First-principles data

## the reaction Si2H6* + F* → SiH3SiH2* + HF* on Si-terminated NbSi2(10-12)
rev-vdW-DF2 results
remark: this method missed its lab check
activation energy relative to the separately adsorbed reactants: 1.51 eV

## Σ73 (661)[1-10] symmetric tilt grain boundary in fcc Cu
RPBE results
remark: not checked against measurements
W_sep (work of separation): 2.13 J/m2

## a-SiO2 (4.1 OH/nm²), band of the antisymmetric deformation of SiH3 bonded to O (2 modes per cell) at the reacting site before the step O-H* + O-SiH3* → (O)2SiH2* + H2 (earlier: SiH3(NiPr2) binds at O-H and loses NiPr2 as HNiPr2), lateral cell size 1.5 nm²
GGA-PBEsol results
remark: not checked against measurements; one small patch, and a learned potential made the glass
IR intensity per cell with the field normal to the surface: 19 km/mol

## breakup of free Ta(NH2)3⁺ into the NH2⁺ fragment ion and its neutral partner Ta(NH2)2
ωB97M-V//ωB97X-D3(BJ) results
remark: not checked against measurements
dissociation energy D_0: 9.73 eV

## gaseous La(OH)⁺, doublet, cation of: hydroxolanthanum
ωB97X-D3(BJ) results
zero-point energy: 0.337 eV

## non-crystalline In-Zn oxide of metal composition In:Zn = 1:3, O atom (bonded to 2 In and 2 Zn; 2.77 Å from the defect) at an O vacancy holding two H (charge +2; as one H on metal and a hydroxyl; the missing O was bonded to 2 In and 2 Zn; nearest metals Zn at 1.8 Å, Zn at 2.3 Å, In at 2.5 Å, In at 2.6 Å and Zn at 2.8 Å)
LAK on r²SCAN geometries results
remark: such values missed their lab check; a learned potential made the glass
¹⁷O C_Q: 3.81 MHz

## amorphous TiO2 with 4.1 OH per nm², reaction O-H* + TiCl4 → O-TiCl3* + HCl, 1.46 nm² cell
r²SCAN+rVV10 results
remark: this method missed its lab check on barriers; a higher saddle may lie on the way; one patch of a glass that a learned potential made; the adsorbed molecule has a nearly broken bond
activation barrier from the adsorbed state: 0.48 eV

## OH_ads → H_ads + O_ads on θ-CuAl2(001), Al-terminated
RPBE//rev-vdW-DF2 results
remark: not checked against measurements
energy of reaction with all species adsorbed separately: -0.66 eV

## clean (0001) facet of Ru, reaction Hf(OtBu)4 → C16H35HfO4* + H* (by C-H scission; Hf(OtBu)4 = tetrakis(tert-butoxo)hafnium) at a full inhibitor layer of (dimethylamino)trimethylsilane (bound by SiMe3(NMe2) → SiC5H14N* + ½ H2; 1.9 per nm²), less one molecule per cell,, lateral cell area: 1.57 nm²
optB88-vdW//r²SCAN+rVV10 results
remark: not checked against measurements; the inhibitors move aside, over an unknown barrier
adsorbed-product state energy with respect to the isolated reactants: -1.27 eV

## amorphous Si46N32C26H28 (SiCN:H, [H] = 21 at.%), one H2O molecule, TS structure at one cell's bottleneck, ring: 9 Si, 4 C, 5 N, center to nearest atom of undisturbed glass: 1.42 Å, shortest contact: H–H 1.71 Å
r²SCAN+rVV10 results
remark: the glass is a bond-switching model; for the intact gas, which may also react with the glass
net Bader charge on the molecule: -0.02 e
maximum bond length in the molecule: 0.968 Å
largest atomic displacement u_max (glass atoms only): 0.56 Å
ΔE_strain of the amorphous host: 0.59 eV

## an isolated pair of neutral C and Ni atoms, lowest electronic state found, classical scattering by the repulsive part of the potential, by centre-of-mass energy
scalar-relativistic CCSD(T) results
remark: not checked against measurements
diffusion cross-section Q⁽¹⁾ at E = 100 eV: 1.78 Å²
diffusion cross-section Q⁽¹⁾ at E = 300 eV: 1.06 Å²
diffusion cross-section Q⁽¹⁾ at E = 1000 eV: 0.507 Å²
diffusion cross-section Q⁽¹⁾ at E = 3000 eV: 0.209 Å²

## tBuNH2 adsorbed on bare cubic TaN(100), distorted, associative (non-dissociative) adsorption at 0.65 nm⁻²
vdW-DF2 results
remark: the thin slab distorts; the surface is metastable, as it has a lower form
shortest interfacial N-Ta bond, adsorbate N to substrate Ta: 2.40 Å

## Ir(111), with a quarter layer of O in fcc hollows (2×2), C atom (bonded to H, 2 C and Pt, and to Ir of the surface) of intact adsorbed Pt(MeCp)Me3, coverage 0.98 per nm²
r²SCAN ΔSCF on r²SCAN+rVV10 geometries results
remark: its lab check passed, but had no case like this
carbon 1s electron binding energy below the Fermi level after calibration against a single experimental peak: 284.38 eV

## tetragonal-phase WSi2(110) / TiN(111) (Ti-terminated) coincidence interface containing interstitial C, one solute atom per 0.71 nm², with TiN strained 1.2% and 0.4% to fit a 4:9 surface-cell match at 0.2° rotation
RPBE results
remark: the same calculation in r2SCAN missed its lab check; an idealized interface, with no sites tried inside the TiN; the conductor would break within itself first
Rice-Wang change in work of separation per solute atom, solute on the WSi2 fracture surface (negative if embrittling): -0.89 eV

## aluminium nitride, point defect C_i, charge +1, spin 1/2, about Cs symmetry, nucleus: N with 4 Al at 1.85 to 1.91 Å, 3.68 Å from the atom with the most spin, mean of 2 alike
r²SCAN on HSE06 geometries results
CQ(¹⁴N): -0.39 MHz
net unpaired spin inside the atomic Voronoi polyhedron: 0.014 electrons

## PF2 adsorbed on the Al-terminated RuAl(100) surface
rev-vdW-DF2 results
remark: this method missed its lab check; some starts fell apart, so it may be short-lived
ΔE_form with HF, PH3 and H2 gases as the energy reference: -1.60 eV